First-principles data

EuGa2H8 (I4/m) by DFT (r2SCAN) -> net moment 0.64 μB per atom
TaCoP (Pnma), transition: Curie by r2SCAN linear response, Monte Carlo -> Curie temperature by linear response 277 K
As₂Ba₂Mn (No. 72) by DFT (PBE) -> volume 30.8 Å³ per atom
CaMgSe₂ (No. 156) by hybrid DFT (HSE06) -> calculated band gap 2.90 eV